DFT results

amorphous InGaZnO4 (cooled at 270 K/ps), O atom (bonded to 2 In and 1 Ga; 3.10 Å from the defect) at an O vacancy (charge +2; the missing O was bonded to 1 In, 1 Ga and 2 Zn; nearest metals Zn at 1.6 Å, In at 2.3 Å, Zn at 2.3 Å, Ga at 2.7 Å and In at 3.4 Å) by r²SCAN (remark: not checked against measurements; a learned potential made the glass; without the cell's charged background, about 0.2 eV higher per unit of positive charge; with the core hole its sign may differ) -> initial-state O 1s binding-energy shift (relative to its element's mean in the defect-free film) -0.28 eV, initial-state O 1s binding-energy shift (relative to the same atom without the defect) -0.25 eV